Task: estimate the HSE06@PBE result for monoclinic Br6 Mg2 Sn1 [C2/m, no. 12].
Answer: calculated band gap 3.5 eV

Task: estimate the HSE06@PBE result for the (11-20) surface of LaYO3 [P3m1] (7.6 Å film).
Answer: calculated band gap 4.3 eV

Task: estimate the HSE06 hybrid DFT result for the monoclinic Ba1 P1 Se3 (010) surface [P21/c, no. 14] (film 12.2 angstroms in thickness).
Answer: calculated band gap 0.0 eV

Q: What does HSE06@PBE give for the A-type Y2O3 (0001) surface (film 5.8 angstroms in thickness)?
A: The calculated band gap is 5.6 eV.
When bulk Y2O3 (Ia-3) is measured, the band gap is 5.6 eV (approximate value).

Task: estimate the r2SCAN+rVV10 result for TiTaVC3 [I4mm].
Answer: calculated band gap 0.0 eV

Task: estimate the HSE06@PBE result for SnSO4 [Pnma].
Answer: calculated band gap 5.0 eV

Q: What does GLLB-SC give for monoclinic As1 Bi1 S6 Sb2 [Cm, no. 8]?
A: The calculated band gap is 1.6 eV.

Q: What does HSE06 hybrid DFT give for a slab model of the (11-20) surface of Se1 V1 (film thickness ~7 Å) (remark: not the ground state)?
A: The calculated band gap is 0.0 eV.